DFT-r2SCAN run on an O vacancy holding one H in amorphous Ga-Zn oxide (Ga:Zn = 1:2), charge 0, with H bonded to Ga at 1.62 Å, Zn at 1.82 Å, and 2.81 Å from the nearest O (remark: a learned potential made the glass) finished: Bader charge of H = -0.44 e
LAK on r2SCAN geometries run on amorphous mixed oxide of indium, gallium and zinc in the atomic proportions 1:2:1, O atom (neighbours Ga at 1.79 Å (which has 3 O), Ga at 1.84 Å (4 O), Ga at 2.01 Å (5 O); 2.57 Å from the defect) at an O vacancy (charge +1; the missing O was bonded to 2 Ga and 1 Zn; nearest metals Ga at 1.9 Å, Zn at 1.9 Å, Ga at 1.9 Å, Ga at 3.1 Å and Ga at 3.3 Å) (remark: not checked against measurements; a learned potential made the glass; the structure isn't a minimum in HSE06; this form is never the stable one in HSE06) finished: isotropic ¹⁷O hyperfine coupling = -36.7 MHz, principal ¹⁷O hyperfine value (smallest in size) = -23.6 MHz, principal ¹⁷O hyperfine value (middle in size) = -24.2 MHz, principal ¹⁷O hyperfine value (largest in size) = -62.3 MHz
PBE0-D3(BJ)//ωB97X-D3(BJ) run on gas-phase Cl⁺ formation via e⁻ + CdCl → Cd + Cl⁺ + 2e⁻ (remark: not checked against measurements) finished: thermochemical threshold energy at 0 K = 14.98 eV
r2SCAN+rVV10 run on monoclinic (P21/c) HfO2 with Al on 6.25% of the cation sites and compensating vacancies on 1.56% of the O sites, with the dopants filling adjacent cation planes in turn, normal to the polar phase's c axis, stress-free, Hf30Al2O63 cell finished: mean Born effective charge of Al = 3.29 e, mean Born effective charge of Hf = 5.09 e, mean Born effective charge of O = -2.53 e